Simulation summary

The ligand transfer F* + Si(CH3)3(OCH3) → OCH3* + SiF(CH3)3, which hands OCH3 to a top Al atom (originally bonded to 3 O and 3 F) on fluorine-passivated α-Al2O3(0001) with 15.3 fluorine atoms per nm² (lateral cell area of 1.37 nm²) was studied in rev-vdW-DF2//r2SCAN+rVV10 (remark: not checked against measurements), where its adsorption energy before reaction (negative if bound) equals -0.35 eV and its net reaction energy including product desorption, relative to the separated reactants, for the lowest-energy surface form found equals -0.38 eV.
P at a vacancy trap on the Al sublattice of Ni3Al (Pm-3m, cubic) was studied in r2SCAN (remark: not checked against measurements; run without spin, though r2SCAN would give the crystal moments), where its base-10 logarithm of the number of vacancies per host atom needed to bind half of the phosphorus atoms at 100 °C equals -53.0, its base-10 logarithm of the number of vacancies per host atom needed to bind half of the phosphorus atoms at 400 °C equals -30.3 and its base-10 logarithm of the number of vacancies per host atom needed to bind half of the phosphorus atoms at 800 °C equals -19.8.
The etch step (*N)SiF3 + CH3F(g) → *N(CH3) + SiF4(g) (CH3F breaking the last Si-N back bond; once the site has reacted with 2 HF) on β-Si3N4(0001) with 6.0 F and 6.0 NH per nm² (1.50 nm² cell) was studied in transition-state theory on HSE06-D3(BJ)//r2SCAN+rVV10 (remark: r2SCAN+rVV10 missed its lab check on barriers), where its log10 of the reaction rate per free site in s⁻¹ from the gas phase at 1 Torr and 25 °C equals -51.1, its log10 of the reaction rate per free site in s⁻¹ from the gas phase at 1 Torr and 250 °C equals -28.6, its log10 of the reaction rate per free site in s⁻¹ from the gas phase at 1 Torr and 600 °C equals -16.4, its log10 of the elementary-step rate constant in s⁻¹ from the adsorbed state at T = 25 °C equals -46.1, its log10 of the elementary-step rate constant in s⁻¹ from the adsorbed state at T = 250 °C equals -21.7 and its log10 of the elementary-step rate constant in s⁻¹ from the adsorbed state at T = 600 °C equals -8.6.
Within LAK on r2SCAN geometries, an H atom (of a hydroxyl; nearest O at 0.979 and 2.13 Å; its O has In at 2.16 Å (which has 6 O), In at 2.30 Å (5 O), In at 2.37 Å (6 O)) at interstitial H (charge +1; as a hydroxyl; nearest metals In at 2.5 Å, In at 2.5 Å, In at 2.6 Å, In at 3.1 Å and Ga at 3.3 Å) in amorphous In-Ga-Zn oxide (In:Ga:Zn = 3:2:1) (remark: such values missed their lab check, which had only other elements; a learned potential made the glass) is found to have a ²H quadrupole coupling constant C_Q of 0.255 MHz and an EFG tensor asymmetry of 0.06.
Within RPBE on rescaled rev-vdW-DF2 geometries, inward diffusion of O at the Si/Ti-terminated C54-TiSi2(131) surface (axes a < b < c, the most weakly bound atom of an adsorbed layer of 9.5 O atoms/nm² (7 per cell), with the others left on the surface, from its most stable site up to 2.15 Å deep to that 2.15 to 4.3 Å deep) (remark: not checked against measurements; a lower route may have been missed; not the effective barrier, as the route passes a lower minimum that would trap the atom) is found to have an energy of the saddle point relative to the starting site, without zero-point energy of 2.26 eV.
Within HISS, H_i defect in amorphous Ga-Zn oxide, cation ratio Ga:Zn = 1:5 (number of atoms: 150, sample index: 2, Fermi level: CBM, reference: ½H2) (remark: a learned potential made the glass; not checked against measurements; includes a lasting rearrangement of the glass) is found to have a minimum E_form over sites (q = -1, hydroxyl next to 2 trapped electrons) of -0.26 eV.
Within PBEsol on HSE06 geometries, La on Hf's site next to La on Zr's site in HfZrO4 (Pc) (polar orthorhombic phase, Hf and Zr in alternate (001) planes, charge -1, spin 1/2, about C1 symmetry, nucleus: La with 8 O at 2.21 to 3.02 Å, part of the defect, 4.71 Å from the atom with the most spin) (remark: this charge is never the stable one; the defect's images may have set the spin's place; the isotropic part lacks core polarization) is found to have an isotropic hyperfine constant a_iso of ¹³⁹La of 22.8 MHz and an axial component T of the ¹³⁹La A-tensor (A∥ = a_iso + 2T) of 18.6 MHz.
Within r2SCAN, Ge_P at the In core of the 90° Shockley partial dislocation in InP (F-43m, cubic) (Burgers vector 1/6⟨112⟩, line along ⟨110⟩, glide plane (111), core structure: glide set, with the double-period reconstruction, one defect per 16.7 Å of line) (remark: not checked against measurements) is found to have a (0/-1) transition level above the bulk valence band maximum for the defect in bulk material of 0.12 eV.
Migration of the Mn interstitial in V2AlC (P6_3/mmc, hexagonal) was studied in optB86b-vdW on r2SCAN geometries (remark: not checked against measurements), where its migration energy in the (001) plane equals 0.34 eV, its upper bound on the barrier to 3D long-range migration, E_m equals 4.13 eV and its formation energy of the highest transition state for Mn migration, referenced to bulk Mn equals 3.56 eV.
Within r2SCAN, an In atom (bonded to 5 O; to 4 O without the defect; 3.71 Å from the defect) at an O vacancy with one H 2.6 Å away (charge -1; as H on metal; the missing O was bonded to 2 In and 1 Ga; the metals nearest to the vacant site are In at 1.4 Å, In at 1.9 Å, Ga at 2.2 Å, In at 3.4 Å and In at 3.4 Å) in amorphous In-Ga oxide (In:Ga = 2:1) (remark: such values missed their lab check, which had only other elements; a learned potential made the glass; metals trap two of the electrons, and in HSE06 such forms are almost never as stable as charge +1) is found to have a ¹¹⁵In NMR quadrupolar coupling parameter C_Q of 226 MHz and an EFG tensor asymmetry of 0.56.
Within ωB97M-V/SMD//B3LYP-D4, the aqueous cleavage of the Ga-N bond of Ga(OH)F(H2O)-NHGa(OH)2(H2O) (a cluster model of GaN) by HF2⁻ (3 further explicit waters, etchant at 1 mol/L, a path on which the metal first binds the new group) (remark: this method missed its lab check; the change with temperature is unreliable; the metal has fewer neighbors than in many solids, so may react far more easily than its film; the metal may hold too few waters; ωB97M-V's barriers on metals are below measured ones; forms with a further bridge, which can be much lower, were left out) is found to have an activation free energy at 80 °C (largest rise from the reactants or any earlier minimum) of 67.6 kJ/mol and a log10(k_Eyring/s⁻¹) per bond at 80 °C with 1 mol/L etchant of 2.9.
An N atom (bonded to 2 C and Hf) of intact adsorbed Hf(NMe2)4 on adsorbate-free 4H-SiC(11-20) surface (areal coverage of 0.93 per square nanometer) was studied in r2SCAN ΔSCF on r2SCAN+rVV10 geometries (remark: its lab check passed, but had no case like this; partly dissociated, with a bond stretched by over 18%), where its N 1s BE (vs. E_vac of the adsorbate-free surface, one-point calibration to experiment) equals 404.42 eV.
Within r2SCAN, interstitial O in amorphous In-Ga-Zn oxide (In:Ga:Zn = 2:1:1) (at a site where it rests at charge 0 as a peroxide ion, with O bonded to In at 2.12 Å, In at 2.22 Å, and O bonded to Zn at 2.01 Å, In at 2.16 Å) (remark: a learned potential made the glass; not checked against measurements, and a related check on crystals missed; the RPA puts such levels lower in energy; one site in one model) is found to have a (-2/0) charge transition level below the CBM of 0.19 eV.
The point defect Cd_Zr in monoclinic ZrO2 (total magnetization (μB): 1 for q = +1, 0 for q = 0) was studied in HISS (remark: the same atoms are lower as another defect; the host also self-traps holes; such values missed their lab check), where its E_opt (vertical), hole photoionization to the valence band from charge +1 equals 2.65 eV.
F2 adsorbed on a free monolayer of WS2 (coverage 0.72 per nm², intact) was studied in r2SCAN+rVV10 (remark: at best metastable, as a reacted form is lower in r2SCAN+rVV10), where its shortest adsorbate-surface F(ads)···S(surf) contact (non-bonded) equals 3.35 angstrom and its largest F-F bond length change upon adsorption equals 0.004 angstrom.
An O atom (bonded to C, and to Hf of the surface; accepting an H bond from O) of intact adsorbed acetylacetone (enol) on hydroxylated m-HfO2(-111) with 2.3 terminal OH, 2.3 bridging OH and 2.3 H2O per nm² (areal coverage of 0.76 per square nanometer) was studied in HSE06 ΔSCF on r2SCAN+rVV10 geometries (remark: its lab check passed, but had no case like this; at best metastable, as a reacted form is lower), where its O 1s BE (vs. E_vac of the adsorbate-free surface, one-point calibration to experiment) equals 537.40 eV and its O 1s relative binding energy (substrate line set to zero) equals 2.67 eV.
Within RPBE//rev-vdW-DF2, CoH(PF3)4* dissociation to Co(PF3)4* + H* on the (111) face of Si-terminated CoSi2 carrying 2.7 N(CH3)2 per nm² (simulation cell of 1.49 nm² in the surface plane) (remark: the reactant is unbound in this method, so this means little) is found to have an E_a from the adsorbed reactant of 0.47 eV.
Within HSE06-D3(BJ)//r2SCAN+rVV10, the reaction GeH4(g) + NH2* → NH(GeH3)* + H2(g) (exchange with a surface group; the two bonds swap partners) at a surface Al atom on otherwise hydrogen-covered AlN(0001) surface (3/4 ML H, with an H-terminated Al neighbour, 1.00 nm² supercell) (remark: not checked against measurements; a higher saddle may lie on the way; a lower path may exist; the surface rearranged as it relaxed) is found to have an E_a from the adsorbed state of 3.44 eV, a TS energy vs. separated reactants of 2.50 eV and a reverse reaction barrier relative to the adsorbed product state of 2.65 eV.
Si on Hf's site near the interface of monoclinic HfO2(001) on amorphous SiO2 (m-HfO2, 1.3 Å from interface 1, 7×O coordination) was studied in TASK (remark: one site in one model; involves a charge at which the stack's own anions bond to each other; the same calculation in HSE06 missed its lab check), where its (+2/0) charge transition level above the VBM of monoclinic HfO2 equals 0.38 eV.
Within r2SCAN+rVV10, the band of the Si-H stretch of SiH bonded to three Si (one mode per cell) at the reacting site before the step Cl* + H* → HCl(g) (at the two atoms of one dimer (Si-Cl and Si-H)) on otherwise clean Si0.75Ge0.25(001)-2×1 (lateral cell size 2.4 nm²) is found to have a harmonic normal-mode frequency of 2174 cm⁻¹, a Morse-corrected vibrational frequency of 2094 cm⁻¹ and a vibrational wavenumber in the harmonic approximation with hydrogen exchanged for deuterium of 1564 cm⁻¹.
Within r2SCAN on r2SCAN+rVV10 geometries, a Cl atom (bonded to W, and to 2 Rh of the surface; one of 2 alike) of intact adsorbed WCl6 on bare Rh(111) (coverage 1.01 per nm²) (remark: at best metastable, as a reacted form is lower) is found to have a Bader charge on Cl in the ground state of -0.42 e, a Q_Bader of Cl (final state, incl. core-hole charge) of -0.04 e and a number of electrons gained by the adsorbate on core-hole formation from Bader analysis, which overestimates the charge transfer of 0.75.
Within r2SCAN, a Ga atom (with a share of the trapped electrons; neighbours O at 1.88, 1.89 and 1.93 Å; nearest metal Ga at 2.45 Å; 5.11 Å from the defect) at interstitial H (charge -1; as a hydroxyl; nearest metals Ga at 2.3 Å, Ga at 2.5 Å, Ga at 2.7 Å, Ga at 2.8 Å and Ga at 3.0 Å) in Ga2O3 in the amorphous phase (remark: such values missed their lab check; a learned potential made the glass; metals trap two of the electrons; includes a lasting rearrangement of the glass) is found to have a nuclear quadrupole coupling constant C_Q of ⁷¹Ga of -27.3 MHz and an EFG tensor asymmetry of 0.46.
An O atom (neighbours Ga at 1.93 Å (which has 5 O), Zn at 1.98 Å (4 O), Ga at 1.98 Å (5 O), Ga at 2.05 Å (5 O)) in amorphous 1:4:1 indium-gallium-zinc oxide (quenched sample no. 7, free of defects, convolved with a 1 eV broadening function, energies calibrated on the observed peak of ZnO) was studied in r2SCAN with half a core hole (remark: such values missed their lab check; a learned potential made the glass), where its O K-edge absorption onset at a cross section of 0.25 Mb equals 533.06 eV, its intensity-weighted mean energy of the O K-edge absorption (528–548 eV) equals 539.41 eV, its position of the 1st of 2 absorption peaks at the O K edge equals 534.8 eV and its energy of the 2nd of 2 peaks in the O K-edge XANES equals 540.3 eV.
the aqueous conversion of [Co(SO4)2(H2O)4]⁻ (octahedral, singlet, ligand bound by 2 sulfuryl O) to [Co(SO4)2(H2O)4]⁻ (octahedral, quintet, ligand bound by 2 sulfuryl O) (ligand, in any protonation state: sulfate) was studied in r2SCAN-D4/SMD//B3LYP-D4 with no outer waters (remark: not checked against measurements), where its change in standard Gibbs free energy at 25 °C equals 21.8 kJ/mol.